First-principles data

With HSE06, we obtain for Mg2ZnAs2 in P3m1 a theoretical band gap of 1.15 eV.

With BEEF-vdW, we obtain for LaNi2P2 in I4/mmm (with the lattice vectors of ZrNi2P2) a theoretical band gap of 0.00 eV.